DFT results

At the GGA-PBEsol level, Ti_Al in orthorhombic Al2Ti (space group Cmmm) (2b Al sublattice, a axis shorter than b axis) (remark: it's magnetic in only some functionals) shows a m_loc(Ti defect), sign relative to the total moment of the cell of 0.00 μB.
According to r²SCAN ΔSCF, Ga on Si's site next to S on O's site in α-quartz SiO2 (space group P3221) (charge +1, atom: O with 1 S at 1.65 Å and 1 Si at 1.70 Å, 1.6 Å from the defect) (remark: such values missed their lab check) has an O 1s core-level shift relative to the perfect crystal of 1.63 eV, an initial-state term of ΔE_B(O 1s) (defective minus perfect crystal) of 2.43 eV and a final-state contribution to the O 1s core-level shift relative to the perfect crystal of -0.80 eV.
At the r²SCAN level, the Zr-H pair (Zr on Cu's site and interstitial H) in Cu (space group Fm-3m) (108-site supercell) (remark: not checked against measurements) shows a binding energy E_b in the most energetically favorable arrangement identified (positive values indicate attraction) of 0.053 eV.
At the r²SCAN+rVV10 level, the etch step (*Si)SiH3 + *Ge-H → *Si + *Ge + SiH4(g) (SiH4 leaving, with a neighbour's H; once the site has reacted with 2 H2) on Si0.5Ge0.5(100)-(2×1), with one H on each dimer atom (at the Si that starts bonded to H at 1.48, H at 1.48, H at 1.49 and Si at 2.35 Å, whose 2.35 Å bond breaks, 1.22 nm² cell) (remark: one random arrangement of the alloy) shows a zero-point correction to the activation barrier of -0.07 eV.